Computed values

| formula | space group | theory | result |
|---|---|---|---|
| Li3MnNbO6 | C2 | r2SCAN+U | valence-band effective DOS at room temperature 1.5e+20 cm^-3; E(VB) − E(VB−1) in the spin channel of the valence-band maximum 0.14 eV; energy offset to the valence-band maximum of the other spin channel 0.31 eV |
| Na2NiAlF7 weberite | - | r2SCAN+U | formation energy from the elements -3.2 eV per atom |
| Cs3SrNp2O9 | P3m1 | r2SCAN+U | principal component of the electric field gradient at the strontium site -1.69 ×10²¹ V/m²; η of the EFG at Sr 0.00; Sr quadrupolar coupling constant CQ (absolute value) 12.5 MHz; highest ν_NQR(Sr) 2.08 MHz |
| Y8Ga3Te4S | R-3m, rhombohedral | r2SCAN+rVV10 | 4d orbital population per Y atom (occupied states) 2.0; DOS-weighted average of E − EF over occupied Y 4d states -2.50 eV; 4s orbital population per Ga atom (occupied states) 1.2; DOS-weighted average of E − EF over occupied Ga 4s states -5.94 eV; 4p orbital population per Ga atom (occupied states) 2.5; DOS-weighted average of E − EF over occupied Ga 4p states -1.07 eV |